DFT results

When a Zn atom (bonded to 4 O; 3.72 Å from the defect) at interstitial H (charge +1; as a hydroxyl; nearest metals Zn at 2.6 Å, In at 2.6 Å, In at 2.8 Å, Zn at 2.8 Å and Ga at 3.0 Å) in non-crystalline In–Ga–Zn oxide with [In]:[Ga]:[Zn] = 1:1:2 is calculated with r2SCAN meta-GGA (remark: such values missed their lab check; a learned potential made the glass), the quadrupole coupling C_Q of ⁶⁷Zn is 28.5 MHz and the field-gradient asymmetry η is 0.72.
We ran HSE06 on r2SCAN geometries on a Zn atom (bonded to 4 O at 1.89 to 2.13 Å) (the lower in coupling of 2 such) in amorphous Ga-Zn oxide (Ga:Zn = 1:5) (defect-free, quenched sample 1) (remark: such values missed their lab check; a learned potential made the glass) and found that its quadrupole coupling C_Q of ⁶⁷Zn is 28.3 MHz.
We ran r2SCAN with semicore states on a Zn atom (bonded to 4 O at 1.96 to 2.02 Å) in non-crystalline In–Ga–Zn oxide with [In]:[Ga]:[Zn] = 1:3:2 (sample 2, generated by quenching, no defect introduced) (remark: such values missed their lab check; a learned potential made the glass) and found that its quadrupole coupling C_Q of ⁶⁷Zn is 13.3 MHz.
We ran r2SCAN meta-GGA on a Zn atom (bonded to 4 O; 2.32 Å from the defect) at interstitial H (charge +1; as a hydroxyl; nearest metals Zn at 2.3 Å, In at 2.6 Å, In at 2.6 Å, Zn at 2.6 Å and In at 3.0 Å) in amorphous In-Ga-Zn oxide (In:Ga:Zn = 4:2:3) (remark: such values missed their lab check; a learned potential made the glass; the structure isn't a minimum in HSE06; includes a lasting rearrangement of the glass) and found that its quadrupole coupling C_Q of ⁶⁷Zn is 26.9 MHz and its field-gradient asymmetry η is 0.76.